With rev-vdW-DF2, we obtain for an atomically thin sheet of MnSSe (space group No. 10) (2 layers) a work function of 5.53 eV. With DFT (r2SCAN), we obtain for the (101) surface of Ni2TlS2 (space group I4/mmm) (3.6 Å film) a work function of 4.63 eV. Calculations on intermetallic FePd(11-20) (space group No. 166) (9.5 Å film) with DFT (LDA) yield a work function of 4.45 eV. With DFT (r2SCAN), we obtain for a film, in (001) orientation, of Nb (about 10 Å thick) a work function of 3.56 eV. Calculations on a film, in (100) orientation, of GaSb (gallium antimonide) (about 11 Å thick, with P for the outermost Sb) with DFT (r2SCAN) yield a work function of 4.61 eV. Calculations on intermetallic OsPt4(10-11) (space group No. 166) (4.8 Å film) with DFT (LDA) yield a work function of 5.94 eV. With DFT-PBEsol, we obtain for intermetallic Co2FeAl(110) (space group No. 123) (6.1 Å film) a work function of 4.66 eV. With DFT-PBEsol, we obtain for a (001) film of NiGe (about 9 Å thick, with Al for the outermost Ge) a work function of 4.08 eV. Calculations on an atomically thin sheet of RuPd4AlI2 (ruthenium palladium aluminum iodide) (space group No. 139) (2 layers) with DFT-PBE yield a work function of 4.61 eV. With DFT-PBE, we obtain for L12 PtCu3(111) (8.6 Å film) a work function of 4.96 eV. With DFT-PBEsol, we obtain for tungsten-site vanadium in a sheet of WSe2 (tungsten selenide) (1 in 12) a work function of 5.28 eV. With DFT-PBEsol, we obtain for a (10-10) slab of ZrS (zirconium sulfide) (space group No. 194) (5.8 Å film) a work function of 3.77 eV. Calculations on intermetallic AgCuAl2(11-20) (space group No. 160) (7.2 Å film) with vdW-DF yield a work function of 4.13 eV. With PBE+D3(BJ), we obtain for a sheet of ZnSiCS (space group R3m) (2 layers) (remark: doubtful) a work function of 3.77 eV. With RPBE, we obtain for a film, in (110) orientation, of intermetallic ScAg (about 10 Å thick) a work function of 3.45 eV. With revPBE+D3(BJ), we obtain for a (11-20) slab of GaAlSb2 (gallium aluminum antimonide) (space group No. 160) (6.5 Å film) a work function of 4.54 eV.